Simulation summary

1. film of F-43m CdTe(110) on I-42d ZnSnSb2(110): r2SCAN+rVV10 (remark: not checked against measurements) hole barrier from the film into the substrate -0.76 eV, electron barrier from the substrate into the film 0.11 eV